Crystal, Symmetry, Theory, Interband ε2 (3 eV), Interband ε2 (5 eV)
YBi2, Pnma, r2SCAN+rVV10, 15, 8.3